DFT results

cubic K₂FeIO₆ (Fm-3m, #225) by DFT-PBE → max. atomic moment 3.52 μ_B, magnetisation μ_0M 0.00 T, E(lowest non-FM order) − E(FM) -172 meV per magnetic atom
MnFeF6 (P21/c) by r2SCAN+U (remark: the magnetic order is undecided) → magnetic moment 0.50 μB/atom
MnCrSbO6 (P312) by DFT-r2SCAN → magnetic moment 0.00 μB/atom
Co2BO4 (Imma) by r2SCAN+U → average volume per atom 8.3 Å3/atom
RbCeSe2 (R-3m) by r2SCAN+rVV10 → max. atomic moment 1.01 μ_B, magnetisation μ_0M 0.00 T, E(lowest non-FM order) − E(FM) 0.0 meV per magnetic atom
K3Li2Be6F17 (R3) by DFT-r2SCAN → formation energy per atom -3.38 eV atom⁻¹
monoclinic LaSbAs (C2/m, #12) by a learned potential, on a structure that the potential relaxed and DFT didn't → equilibrium volume V_0 from ML force field relaxation only (no DFT relaxation) 26.41 Å3/atom, formation energy from a machine-learning potential on its own relaxed structure without DFT relaxation -1.140 eV atom⁻¹, MLIP energy above competing phases (MLIP-relaxed structure, no DFT relaxation) 33 meV/atom
hexagonal Na₂SrCu₂As₂ (P6₃/mmc, #194) by DFT-r2SCAN → magnetic moment 0.00 μB/atom